DFT results

According to r2SCAN meta-GGA, Sn₆SeTe₅ in C2/m, No. 12 has a V/N of 31.5 Å3/atom.
According to rVV10, TaNbSn in I4mm, No. 107 has a V/N of 19.7 Å3/atom.
At the PET-OMat-S (machine-learned potential) level, Ag₇Al in Fm3̄m, No. 225 shows a polycrystalline shear modulus in the Voigt-Reuss-Hill approximation of 25.16 GPa, a Young's modulus E in the Hill approximation of 69.11 GPa, a second-order elastic constant C11 of 108.3 GPa, a second-order elastic constant C12 of 82.22 GPa, a second-order elastic constant C44 of 39.04 GPa and a Poisson's ratio (Voigt–Reuss–Hill average) of 0.373.
At the PET-OMat-S (machine-learned potential) level, Hf2TiFe6Sn3 in Immm shows a V/N of 14.5 Å3/atom.
At the r2SCAN meta-GGA level, GaSc4InN6 in P3m1 shows a V/N of 11.3 Å3/atom.
At the WC level, ScMo₅ in C2/m, No. 12 (-1.5% (001) biaxial strain) shows a V/N of 15.7 Å3/atom.
According to r2SCAN+SOC, ScZnGaAl in Pmmm, No. 47 has a V/N of 16.6 Å3/atom.
At the MACE-MPA-0 (machine-learned potential) level, HfNb₃Sn₂ in Amm2, No. 38 shows a polycrystalline shear modulus in the Voigt-Reuss-Hill approximation of 60.37 GPa, a Young's modulus E in the Hill approximation of 159.3 GPa, a largest normal-mode wavenumber at the simulation cell's Brillouin-zone center of 169.0 cm^-1, an alloy formation enthalpy from the I4/mmm parent compounds Nb₂Sn and Hf₂Sn of -10.83 meV/atom, a Poisson's ratio (Voigt–Reuss–Hill average) of 0.319 and a longitudinal wave velocity of the polycrystalline aggregate of 4.844 km/s.
At the TM level, TiMo2SiC4 in P3m1 shows an enthalpy of formation of 0.13 eV atom⁻¹.
At the HSE06 hybrid DFT level, ScNbGe in P4/nmm, No. 129 shows a V/N of 18.9 Å3/atom.
According to r2SCAN+rVV10, PtSiS₃ in C2/m, No. 12 has a mean S–neighbor distance (2 nearest neighbors) of 2.209 Å.
At the MS-B86bl level, TaCoIr₂ in I4̄m2, No. 119 shows an enthalpy of formation of -0.40 eV atom⁻¹.
At the r2SCAN meta-GGA level, scheelite-type lutetium vanadate in I4₁/a, No. 88 (under biaxial strain of +1% in the (110) plane, other dimensions fixed) shows a static ε_r of 16.6.
At the r2SCAN meta-GGA level, KLi3O2 in Pn-3m (remark: doubtful) shows a hole effective mass (harmonic mean over directions) of 4.778 m_0.
According to HSE06 hybrid DFT, TaNb₂TiN₄ in P3m1, No. 156 has a calculated band gap of 0.00 eV.
At the sX-LDA level, Mo4Pt3Ir in Cmm2 shows an average DOS within approximately ±0.2 eV of the Fermi level of 0.451 states/eV per atom.
At the vdW-DF3-opt2 level, IrRhPt₁₀ in I4/mmm, No. 139 shows a V/N of 15.1 Å3/atom.
According to HSE06 hybrid DFT, SrPbSe₂ in R3̄m, No. 166 (in the unit cell of BaPbSe₂) has a calculated band gap of 2.14 eV.
At the HSE06 hybrid DFT level, Mg₂SiGeO₆ in C2/m, No. 12 (remark: doubtful: it includes the strain energy of another functional's geometry) shows an alloy formation enthalpy from the Cmcm parent compounds MgSiO₃ and MgGeO₃ of 9.599 meV/atom.
According to r2SCAN meta-GGA, LaRh₂Ge₂ in I4/mmm, No. 139 has a ρ(300 K) of 22.1 μΩ·cm.
According to r2SCAN+rVV10, PbBrI in P2₁/m, No. 11 (+1% (100) biaxial strain) has a total energy per atom referenced to zero strain of 0.652 meV/atom and a mean biaxial stress (tension positive) of 0.262 GPa.
At the DFT (PBEsol) level, W5Cu in Cmmm (on the lattice of W5Ag) shows an average DOS within approximately ±0.2 eV of the Fermi level of 0.848 states/eV per atom, an isotropically averaged Drude plasma energy of 4.295 eV and a direction-averaged ρλ of 11.87 10⁻¹⁶ Ω m².
At the r2SCAN meta-GGA level, Ti₆Al₂O in Fm3̄m, No. 225 (remark: without LO-TO splitting) shows a highest-frequency Γ mode without LO–TO splitting of 487 cm^-1.
As measured, unstrained AlN (zincblende, F-43m) has a band gap of 5.34 eV. According to HSE06 hybrid DFT, 3C-aluminium nitride ([111] axis strained uniaxially by +1.5%) has a calculated band gap of 4.56 eV.